chalcopyrite ZnGeAs2 (I-42d), start: r²SCAN by derived from G0W0@r²SCAN -> distance of the one-shot GW band gap from 0.8 eV 0.22 eV